Calculated properties

BaMg2ZnGe (I4mm); DFT (r2SCAN); C11 88.4 GPa; C12 18.7 GPa; C13 26.8 GPa; C33 71.6 GPa; C44 38.3 GPa; C66 31.6 GPa
Mg$_6$SeS$_5$ (C2/m); DFT (r2SCAN); C11 152 GPa; C12 40.6 GPa; C13 38.4 GPa; C22 152 GPa; C23 38.4 GPa; C33 155 GPa
LaMgAu2Zn (I-4m2); DFT (r2SCAN); C11 95.7 GPa; C12 74.1 GPa; C13 70.9 GPa; C33 118 GPa; C44 31.1 GPa; C66 21.2 GPa
CoAg3Zn4 (P4/mmm); DFT (r2SCAN); C11 145 GPa; C12 91.2 GPa; C13 103 GPa; C33 121 GPa; C44 69.0 GPa; C66 62.7 GPa
ErCu4Ag (F-43m); DFT (r2SCAN); C11 183 GPa; C12 94.1 GPa; C44 44.2 GPa
ZrPd3 (P63/mmc); DFT (r2SCAN); C11 306 GPa; C12 130 GPa; C13 123 GPa; C33 307 GPa; C44 48.2 GPa
TlNbB$_2$O$_6$ (Pna2$_1$); DFT (r2SCAN); C44 53.9 GPa; C55 16.8 GPa; C66 12.5 GPa
MnIn$_2$Zr$_2$S$_6$ (C2/m); DFT (r2SCAN); C11 94.5 GPa; C12 26.5 GPa; C13 18.3 GPa; C22 82.0 GPa; C23 11.0 GPa; C33 64.0 GPa
Ge$_2$V$_2$O$_7$ (C2/c); r2SCAN+U; C46 11.6 GPa
Zr$_2$AsPS$_2$ (Imm2); DFT (r2SCAN); C44 65.8 GPa; C55 60.0 GPa; C66 82.3 GPa
NdIr$_2$Ge$_2$ (P4/nmm); DFT (r2SCAN); C11 237 GPa; C12 134 GPa; C13 131 GPa; C33 257 GPa; C44 65.1 GPa; C66 51.4 GPa
C$_{28}$H$_{18}$N$_6$O$_{10}$Zn$_2$ (P$\bar{1}$); r2SCAN+rVV10; C45 1.3 GPa; C46 1.8 GPa; C56 1.4 GPa
La$_5$Ni$_2$Pd$_5$ (C2/m); DFT (r2SCAN); C44 18.8 GPa; C55 23.8 GPa; C66 12.1 GPa; C15 9.9 GPa; C25 2.8 GPa; C35 -2.7 GPa
Ag$_3$GeTe$_4$ (I$\bar{4}$2m); r2SCAN+rVV10; C11 55.6 GPa; C12 44.5 GPa; C13 45.8 GPa; C33 58.1 GPa; C44 14.4 GPa; C66 13.6 GPa
NaCu$_3$F$_7$ (C2/c); DFT (r2SCAN); C46 -1.6 GPa
Mg$_2$AgSn (P4/mmm); DFT (r2SCAN); C11 76.7 GPa; C12 46.8 GPa; C13 51.3 GPa; C33 59.0 GPa; C44 12.3 GPa; C66 21.3 GPa
Hf$_3$Ir$_2$In$_3$ (P$\bar{6}$2m); DFT (r2SCAN); C11 231 GPa; C12 116 GPa; C13 109 GPa; C33 180 GPa; C44 87.0 GPa
Sr$_2$GaSnN (P2$_1$/m); r2SCAN+rVV10; C44 32.0 GPa; C55 28.6 GPa; C66 34.6 GPa; C15 7.5 GPa; C25 1.6 GPa; C35 7.3 GPa
SrAu$_5$In (I$\bar{4}$m2); DFT (r2SCAN); C11 129 GPa; C12 85.2 GPa; C13 71.7 GPa; C33 171 GPa; C44 12.3 GPa; C66 22.6 GPa
Sc$_5$As$_2$Se$_2$ (Cmce); DFT (r2SCAN); C11 173 GPa; C12 48.6 GPa; C13 51.3 GPa; C22 152 GPa; C23 29.2 GPa; C33 147 GPa
HfSnO4 (I-4m2); DFT (r2SCAN); C11 337 GPa; C12 98.5 GPa; C13 139 GPa; C33 235 GPa; C44 29.5 GPa; C66 40.0 GPa
Nb$_5$Ni$_4$P$_4$ (I4/m); DFT (r2SCAN); C16 -0.9 GPa
Hf$_3$Mn$_4$P$_4$ (Immm); DFT (r2SCAN); C11 261 GPa; C12 101 GPa; C13 93.9 GPa; C22 214 GPa; C23 39.9 GPa; C33 295 GPa
Ba$_6$P$_3$N (R$\bar{3}$); r2SCAN+rVV10; C11 51.9 GPa; C12 25.9 GPa; C13 23.1 GPa; C33 25.3 GPa; C44 9.7 GPa; C14 -2.5 GPa
Mg4Ni2Ga3 (C2/m); DFT (r2SCAN); C44 65.1 GPa; C55 23.7 GPa; C66 50.2 GPa; C15 -9.4 GPa; C25 -9.0 GPa; C35 0.8 GPa
SrMgAu4Zn2 (R-3m); DFT (r2SCAN); C11 126 GPa; C12 67.3 GPa; C13 48.8 GPa; C33 80.5 GPa; C44 22.0 GPa; C14 -15.7 GPa
SrAgSbSe3 (P21/m); r2SCAN+rVV10; C44 16.3 GPa; C55 16.6 GPa; C66 39.4 GPa; C15 -8.1 GPa; C25 -0.9 GPa; C35 -1.6 GPa
MgS (R3m); DFT (r2SCAN); C11 92.0 GPa; C12 48.7 GPa; C13 40.4 GPa; C33 95.9 GPa; C44 19.0 GPa; C14 -5.1 GPa
Sc$_2$Mn$_3$ (Cmce); DFT (r2SCAN); C44 19.2 GPa; C55 56.4 GPa; C66 45.4 GPa
C$_3$HAg$_2$N$_3$O$_3$ (C2/c); r2SCAN+rVV10; C46 15.0 GPa
BaCa3S4 (P63/mmc); r2SCAN+rVV10; C11 99.3 GPa; C12 34.2 GPa; C13 36.3 GPa; C33 108 GPa; C44 44.3 GPa
BaSrGa2Si2 (P63/mmc); DFT (r2SCAN); C11 135 GPa; C12 33.2 GPa; C13 23.2 GPa; C33 89.6 GPa; C44 41.1 GPa